Computed values

| Crystal | System | Method | Remark | Result |
|---|---|---|---|---|
| near-interface O vacancy in HfO2/SiO2/strained Si0.75Ge0.25(001) (in-plane lattice constant of Si) | 0.7 Å into the amorphous SiO2 from interface 1, the upper (001) face of Si0.75Ge0.25 against SiO2, total charge 0, reaction: Si-Si + H2 → Si-H + H-Si | r2SCAN + harmonic transition-state theory | one path at one site in one model; the reactants have a lower arrangement; only H's modes are counted; no tunnelling; not checked against measurements | kinetic isotope effect on the forward rate, hydrogen over deuterium (at 125 °C) 2.6; kinetic isotope effect on the forward rate, hydrogen over deuterium (at 400 °C) 2.2 |
| an As dangling bond (backed by two Ga) near the interface of Al2O3 on As-terminated GaAs(001) | 0.7 Å into the GaAs from interface 1, the upper As-terminated (001) face of GaAs against Al2O3, total charge +1, reaction: As-H + H on an anion → bare As + H2 | r2SCAN + harmonic transition-state theory | one path at one site in one model; the bonds that change differ from those named; only H's modes are counted; no tunnelling; not checked against measurements | kinetic isotope effect on the forward rate, hydrogen over deuterium (at 125 °C) 3.4; kinetic isotope effect on the forward rate, hydrogen over deuterium (at 400 °C) 2.3; kinetic isotope effect on the reverse rate, hydrogen over deuterium (at 125 °C) 2.4; kinetic isotope effect on the reverse rate, hydrogen over deuterium (at 400 °C) 2.2 |
| a Ge dangling bond (backed by three Ge) near the interface of GeO2 on Ge(001) (model 2) | 2.3 Å into the Ge from interface 1, total charge 0, reaction: Ge• + H2 → Ge-H + H | r2SCAN + harmonic transition-state theory | one path at one site in one model; the released atom ends up bonded, not free; only H's modes are counted; no tunnelling; not checked against measurements | kinetic isotope effect on the forward rate, hydrogen over deuterium (at 125 °C) 4.0; kinetic isotope effect on the forward rate, hydrogen over deuterium (at 400 °C) 2.6 |
| O vacancy in the vicinity of the a-InGaZn4O7/a-HfO2 interface | 2.0 Å into the amorphous InGaZn4O7 from interface 2, total charge +1, reaction: H in the O vacancy → the vacancy + H on a nearby anion | r2SCAN + harmonic transition-state theory | one path at one site in one model; may include a change elsewhere in the stack; only H's modes are counted; no tunnelling; not checked against measurements | kinetic isotope effect on the forward rate, hydrogen over deuterium (at 125 °C) 2.0; kinetic isotope effect on the forward rate, hydrogen over deuterium (at 400 °C) 1.6; kinetic isotope effect on the reverse rate, hydrogen over deuterium (at 125 °C) 4.6; kinetic isotope effect on the reverse rate, hydrogen over deuterium (at 400 °C) 2.5 |
| SiO2 on Si(001) (model 2) | Si dangling bond (backed by three Si, a model of the Pb1 centre) near the interface, 1.1 Å into the Si from interface 2, total charge 0, reaction: Si• + H2 → Si-H + H | r2SCAN + harmonic transition-state theory | one path at one site in one model; the released atom ends up bonded, not free; only H's modes are counted; no tunnelling; the same calculation in HSE06 missed its lab check | kinetic isotope effect on the forward rate, hydrogen over deuterium (at 125 °C) 4.2; kinetic isotope effect on the forward rate, hydrogen over deuterium (at 400 °C) 2.8; kinetic isotope effect on the reverse rate, hydrogen over deuterium (at 125 °C) 3.1; kinetic isotope effect on the reverse rate, hydrogen over deuterium (at 400 °C) 2.0 |
| an O vacancy near the interface of amorphous HfO2 on amorphous InGa3Zn2O8 | 2.6 Å into the amorphous InGa3Zn2O8 from interface 2, total charge +1, reaction: H in the O vacancy → the vacancy + H on a nearby anion | r2SCAN + harmonic transition-state theory | one path at one site in one model; only H's modes are counted; no tunnelling; not checked against measurements | kinetic isotope effect on the forward rate, hydrogen over deuterium (at 125 °C) 1.6; kinetic isotope effect on the forward rate, hydrogen over deuterium (at 400 °C) 1.5 |
| (Si2Al)≡N• dangling bond near the Si3N4/polar Al0.25Ga0.75N interfaces | 1.2 Å into the amorphous Si3N4 from interface 1, the metal face, (0001), of Al0.25Ga0.75N against Si3N4, total charge 0, reaction: N-H + H′2 → N-H′ + HH′ | r2SCAN + harmonic transition-state theory | one path at one site in one model; an end point may not be fully relaxed; more than one step, with one saddle converged; only H's modes are counted; no tunnelling; not checked against measurements | kinetic isotope effect on the forward rate, hydrogen over deuterium (at 125 °C) 4.2; kinetic isotope effect on the forward rate, hydrogen over deuterium (at 400 °C) 2.8 |
| regular Si-N bond near the interface of nitrided SiO2 on the polar faces of 4H-SiC | 0.3 Å into the amorphous SiO2 from interface 1, the Si face, (0001), of 4H-SiC against nitrided SiO2, total charge 0, reaction: Si-N + H2 → Si-H + H-N | r2SCAN + harmonic transition-state theory | one path at one site in one model; more than one step, with one saddle converged; only H's modes are counted, with one too many at the saddle; no tunnelling; not checked against measurements | kinetic isotope effect on the forward rate, hydrogen over deuterium (at 125 °C) 0.6; kinetic isotope effect on the forward rate, hydrogen over deuterium (at 400 °C) 0.9; kinetic isotope effect on the reverse rate, hydrogen over deuterium (at 125 °C) 1.4; kinetic isotope effect on the reverse rate, hydrogen over deuterium (at 400 °C) 1.2 |
| an O vacancy near the interface of monoclinic HfO2(001) on amorphous SiO2 | 2.2 Å into the amorphous SiO2 from interface 1, total charge +1, reaction: among the atoms of Si-H-Si, a step that breaks Hf-O, Hf-O, Si-O, Si-O and Si-H and forms Si-Si and O-H | r2SCAN + harmonic transition-state theory | one path at one site in one model; a more direct path may be much lower; may include a change elsewhere in the stack; only H's modes are counted; no tunnelling; not checked against measurements | kinetic isotope effect on the forward rate, hydrogen over deuterium (at 125 °C) 2.2; kinetic isotope effect on the forward rate, hydrogen over deuterium (at 400 °C) 1.8 |
| O vacancy in the vicinity of the a-InGaZnO4/a-Al2O3 interface | 6.6 Å into the amorphous InGaZnO4 from interface 2, total charge +2, reaction: H in the O vacancy + H on a nearby anion → the vacancy + H2 | r2SCAN + harmonic transition-state theory | one path at one site in one model; the reactants have a lower arrangement; only H's modes are counted; no tunnelling; not checked against measurements | kinetic isotope effect on the forward rate, hydrogen over deuterium (at 125 °C) 3.7; kinetic isotope effect on the forward rate, hydrogen over deuterium (at 400 °C) 2.2 |
| threefold-coordinated C atom with one dangling bond and three Si neighbours, near the interface between Al2O3 and 4H-SiC(0001) | 1.0 Å into the 4H-SiC from interface 2, the C face, (000-1), of 4H-SiC against Al2O3, total charge +1, reaction: among the atoms of C-H + H on an anion, a step that breaks C-H, O-Al and O-H and forms C-H, O-H and Al-O | r2SCAN + harmonic transition-state theory | one path at one site in one model; a more direct path may be much lower; only H's modes are counted; no tunnelling; not checked against measurements | kinetic isotope effect on the forward rate, hydrogen over deuterium (at 125 °C) 5.4; kinetic isotope effect on the forward rate, hydrogen over deuterium (at 400 °C) 2.8; kinetic isotope effect on the reverse rate, hydrogen over deuterium (at 125 °C) 5.4; kinetic isotope effect on the reverse rate, hydrogen over deuterium (at 400 °C) 2.7 |
| ordinary Al–O bond in the vicinity of the interface of amorphous HfO2 on amorphous Al2O3 | 0.3 Å into the amorphous Al2O3 from interface 2, total charge 0, reaction: among the atoms of Al-O + H2, a step that breaks H-H and forms Hf-H, Hf-H and O-H | r2SCAN + harmonic transition-state theory | one path at one site in one model; a more direct path may be much lower; only H's modes are counted; no tunnelling; not checked against measurements | kinetic isotope effect on the forward rate, hydrogen over deuterium (at 125 °C) 2.4; kinetic isotope effect on the forward rate, hydrogen over deuterium (at 400 °C) 2.2; kinetic isotope effect on the reverse rate, hydrogen over deuterium (at 125 °C) 3.1; kinetic isotope effect on the reverse rate, hydrogen over deuterium (at 400 °C) 2.1 |
| O vacancy in the vicinity of the a-In3GaZn2O8/a-Al2O3 interface | 5.1 Å into the amorphous Al2O3 from interface 2, total charge 0, reaction: the O vacancy + H2 → 2 H on its cations | r2SCAN + harmonic transition-state theory | one path at one site in one model; only H's modes are counted; no tunnelling; not checked against measurements | kinetic isotope effect on the forward rate, hydrogen over deuterium (at 125 °C) 2.6; kinetic isotope effect on the forward rate, hydrogen over deuterium (at 400 °C) 2.2; kinetic isotope effect on the reverse rate, hydrogen over deuterium (at 125 °C) 2.6; kinetic isotope effect on the reverse rate, hydrogen over deuterium (at 400 °C) 1.9 |
| a Si dangling bond (backed by three O) near the interface of SiO2 on Si0.5Ge0.5(001) strained to Si | 3.6 Å into the amorphous SiO2 from interface 2, total charge 0, reaction: Si• + HCl → Si-Cl + H | r2SCAN + harmonic transition-state theory | one path at one site in one model; an end point may not be fully relaxed; only H's modes are counted, with one too many at the saddle; no tunnelling; not checked against measurements | kinetic isotope effect on the forward rate, hydrogen over deuterium (at 125 °C) 2.2; kinetic isotope effect on the forward rate, hydrogen over deuterium (at 400 °C) 1.5; kinetic isotope effect on the reverse rate, hydrogen over deuterium (at 125 °C) 0.7; kinetic isotope effect on the reverse rate, hydrogen over deuterium (at 400 °C) 0.9 |
| O vacancy in the vicinity of the a-InGaZn4O7/a-Al2O3 interface | 0.2 Å into the amorphous InGaZn4O7 from interface 2, total charge 0, reaction: the O vacancy + H2 → 2 H on its cations | r2SCAN + harmonic transition-state theory | one path at one site in one model; only H's modes are counted; no tunnelling; not checked against measurements | kinetic isotope effect on the forward rate, hydrogen over deuterium (at 125 °C) 3.3; kinetic isotope effect on the forward rate, hydrogen over deuterium (at 400 °C) 2.5; kinetic isotope effect on the reverse rate, hydrogen over deuterium (at 125 °C) 1.7; kinetic isotope effect on the reverse rate, hydrogen over deuterium (at 400 °C) 1.5 |
| missing O atom near the interface of noncrystalline Al2O3 with the β-Ga2O3(-201) surface | 5.0 Å into the amorphous Al2O3 from interface 1, total charge +1, reaction: H in the O vacancy → the vacancy + H on a nearby anion | r2SCAN + harmonic transition-state theory | one path at one site in one model; the reactants have a lower arrangement; only H's modes are counted; no tunnelling; not checked against measurements | kinetic isotope effect on the forward rate, hydrogen over deuterium (at 125 °C) 1.8; kinetic isotope effect on the forward rate, hydrogen over deuterium (at 400 °C) 1.5 |